Compound, Space group, Theory, Direction-averaged optical dielectric constant, Isotropically averaged refractive index n(λ → ∞)
ZnAsInS4, #74, PBEsol, 10.24, 3.199
BaSrBi2S5, #8, r2SCAN+D3(BJ)-ATM, 8.310, 2.883